Calculated properties

With rev-vdW-DF2, we obtain for bismuth sesquioxide [Fd-3m] a direction-averaged hole mass mh (harmonic mean) of 3.131 m_0.